Computed values

| Formula | Symmetry | Theory | Computed largest Eg near the Fermi energy [eV] | Computed energy separation between the highest filled and lowest empty states [eV] |
|---|---|---|---|---|
| Y2Sc2In3N7 | C2/m | DD-PBE0 | 1.276 | 1.276 |
| WSn3Cd3O12 | R3 | hybrid DFT (HSE06) | 3.022 | 3.022 |